DFT results

Compound  Space group  Theory  Result
ordered K0.5Na0.5HO  Pm, No. 6  RPBE  volume 16.4 Å³/atom
CuPt-ordered GaSb0.5As0.5  -  LDA  density of states within about 0.4 eV of the Fermi level 0.054 states/eV per atom